Simulation summary

| Crystal | System | Functional | Remark | Result |
|---|---|---|---|---|
| amorphous Ta2O5 with a surface OH density of 4.7 nm⁻² | reaction O-H* + HfCp(NMe2)3 → O-Hf(C5H5)(NMe2)2* + HNMe2 (first ligand exchange), 1.27 nm² cell | rev-vdW-DF2//r²SCAN+rVV10 | not checked against measurements; one patch of a glass that a learned potential made | adsorption energy E_ads of the reactant (negative = exothermic) -1.36 eV; reaction energy after byproduct desorption, relative to the separated reactants -1.65 eV; E_rxn at the preferred site among those considered (non-interacting reactants to non-interacting products) -1.79 eV; reaction energy ΔE from non-interacting reactants to adsorbed products, desorption not included -2.51 eV; desorption energy of the gaseous byproduct 0.86 eV |
| adsorbate-free hexagonal La2O3(0001) | Cl atom (bonded to 3 La of the surface) of the adsorbed product of the step HfCl4 → HfCl3* + Cl*, coverage 0.83 per nm² | HSE06 ΔSCF on r²SCAN+rVV10 geometries | its lab check passed, but had no case like this; the product may have lower forms; a little less sure, as it converged slowly | Cl 2p3/2 XPS binding energy referred to the vacuum level of the surface before adsorption and calibrated to a single measured peak 202.47 eV |
| the gas-phase reaction Sn(NHtBu)4 → Sn(NHtBu)3 + NHtBu | - | ωB97M(2)//PBE0-D3(BJ) | not checked against measurements | bond dissociation enthalpy (BDE) at 298 K 280.9 kJ mol⁻¹ |
| (Zn, O)-codoped zb-Al0.75Sc0.25N (Zn on 4.17% of cation sites, O on 4.17% of anion sites) | stress-free, one quasi-random Al34Sc12Zn2N46O2 cell | GGA-PBEsol | not checked against measurements | a-axis lattice constant 4.500 Å |